First-principles data

At the r2SCAN+rVV10//rev-vdW-DF2 level, SiBrI2_ads → SiBrI_ads + I_ads on silicon-terminated tetragonal MoSi2(112) (remark: the same calculation in rev-vdW-DF2 missed its lab check; the surface itself rearranges) shows a forward barrier E_a,fwd, referenced to the adsorbed reactant of 0.43 eV.
At the r2SCAN+rVV10//rev-vdW-DF2 level, the dissociation of BH2OC(CF3)(CHC(CF3)(O))* into hfac* and BH2* on the Rh(111) surface (hfac: hexafluoroacetylacetonate) (remark: the same calculation in rev-vdW-DF2 missed its lab check; a bond is so stretched that an adsorbate may be little more than its pieces; the barrier may be far too high, as the path may not begin at the reactant's lowest pose; the slab's lower magnetic state isn't used) shows a forward barrier E_a,fwd, referenced to the adsorbed reactant of 0.71 eV.
According to rev-vdW-DF2, the reaction CH3CH2CH2C* → CH3CH2CHC* + H* on Al/Sc-terminated Al3Sc(111) (remark: this method missed its lab check) has a forward barrier E_a,fwd, referenced to the adsorbed reactant of 0.54 eV.
At the optB88-vdW//rev-vdW-DF2 level, the reaction CH2NH* → CHNH* + H* on Ru(10-15) (remark: the same calculation in rev-vdW-DF2 missed its lab check) shows a forward barrier E_a,fwd, referenced to the adsorbed reactant of 0.50 eV and an E_TS relative to the gas-phase reactant of -1.79 eV.
According to optB88-vdW//rev-vdW-DF2, the surface dissociation step C2H6(ad) → 2 CH3(ad) on CoSi2(110), Co/Si termination (remark: the same calculation in rev-vdW-DF2 missed its lab check) has a forward barrier E_a,fwd, referenced to the adsorbed reactant of 2.50 eV and an E_TS relative to the gas-phase reactant of 2.18 eV.
According to r2SCAN+rVV10//rev-vdW-DF2, the reaction Mo(C6H6)* → Mo* + C6H6* on Mo(110) precovered with 10.7 O per nm² (1.12 nm² cell) (remark: the same calculation in rev-vdW-DF2 missed its lab check on clean surfaces' barriers; the layer has a lower arrangement that the search missed; only an estimate, as no saddle converged) has a forward barrier E_a,fwd, referenced to the adsorbed reactant of 2.34 eV.
According to r2SCAN+rVV10//rev-vdW-DF2, the elementary step Pt(CH2CHCH2)(CH2CHCH)* → Pt(CH2CHCH2)* + CH2CHCH* on Si-terminated PtSi(011) (b < a < c setting) (remark: the same calculation in rev-vdW-DF2 missed its lab check; the barrier may be far too high, as the path may not begin at the reactant's lowest pose; DFT didn't follow the whole path) has a forward barrier E_a,fwd, referenced to the adsorbed reactant of 0.95 eV.
At the optB88-vdW//rev-vdW-DF2 level, the reaction Al(C2H5)* → Al* + C2H5* on Al-terminated Al3Ta(110) (remark: the same calculation in rev-vdW-DF2 missed its lab check) shows a forward barrier E_a,fwd, referenced to the adsorbed reactant of 0.55 eV.
At the RPBE//rev-vdW-DF2 level, OH* → H* + O* on Al/Ir-terminated IrAl(110) shows a forward barrier E_a,fwd, referenced to the adsorbed reactant of 0.90 eV.
At the rev-vdW-DF2 level, the reaction CHC(O)CCO* → CHC(C)O* + CO* on Ir(211) (remark: this method missed its lab check) shows a forward barrier E_a,fwd, referenced to the adsorbed reactant of 0.51 eV.
According to rev-vdW-DF2, the surface reaction SiH3N(CH3)2(ads) → N(CH3)2(ads) + SiH3(ads) on Ni/Si-terminated NiSi(111) with preadsorbed Si at a coverage of 2.6 nm⁻² (1.16 nm² of surface per periodic cell) (remark: this method missed its lab check on clean surfaces' barriers) has a forward barrier E_a,fwd, referenced to the adsorbed reactant of 0.37 eV, an E_TS relative to the gas-phase reactant of -0.53 eV and a transition-state energy relative to that on the clean surface, both referenced to the gas phase of 0.81 eV.
According to RPBE//rev-vdW-DF2, the reaction Ti(CH3CH(CH3)O)2* → Ti(CH3CH(CH3)O)(CH3C(CH3)O)* + H* on Si-terminated C54-TiSi2(111) (remark: the barrier may be too low, as DFT didn't follow the whole path) has a forward barrier E_a,fwd, referenced to the adsorbed reactant of 1.31 eV.
At the rev-vdW-DF2 level, the reaction Ni(acac)2* → Ni(acac)* + acac* on Al/Ni-terminated NiAl(110) precovered with 12.2 Al per nm² (1.64 nm² cell, acac: acetylacetonate) (remark: this method missed its lab check on clean surfaces' barriers; an adsorbed state may be short-lived; the barrier may be far too high, as the path may not begin at the reactant's lowest pose; the saddle has no imaginary mode on a rigid slab; the saddle is mainly another motion than the bond's breaking) shows a forward barrier E_a,fwd, referenced to the adsorbed reactant of 0.47 eV.